Bi5SbSeTe8, sheet, biaxially strained in plane by -2%
functional: revPBE+D3(BJ)
electron affinity (EA): 4.16 eV

ZrS2, sheet, +1.5% biaxial strain in its plane
functional: DFT (PBE)
electron affinity (EA): 5.88 eV